Calculated properties

orthorhombic dicalcium silicide (Pnma, #62) | DFT-PBEsol | lowest optical phonon frequency at Γ (imaginary shown as negative): 94.73 cm⁻¹
Ge₅Si (P2/m, #10) | SevenNet-l3i5 (machine-learned potential) | lowest optical phonon frequency at Γ (imaginary shown as negative): 62.51 cm⁻¹
ilmenite LN, +1.2% biaxial strain in the (0001) plane | PET-OMat-S (machine-learned potential) | lowest optical phonon frequency at Γ (imaginary shown as negative): 151.0 cm⁻¹
TiInO₃ (Pm3̄m, #221) | MACE-MPA-0 (machine-learned potential) | lowest optical phonon frequency at Γ (imaginary shown as negative): -141.3 cm⁻¹
NdLaLi₂O₄ (I4̄m2, #119) | MACE-MPA-0 (machine-learned potential) | lowest optical phonon frequency at Γ (imaginary shown as negative): -208.7 cm⁻¹
Pb2HfZrO6 (P4/mmm), at 6 GPa | MACE-MPA-0+D3(BJ) (machine-learned potential) | lowest optical phonon frequency at Γ (imaginary shown as negative): -117.2 cm⁻¹
aluminum nitride, 2D slab, +1.6% biaxial strain in its plane | rev-vdW-DF2 | lowest optical phonon frequency at Γ (imaginary shown as negative): 430.2 cm⁻¹
Cs2S3 (Cmc21), +2% biaxial strain in the (010) plane | DFT-PBEsol | lowest optical phonon frequency at Γ (imaginary shown as negative): 31.34 cm⁻¹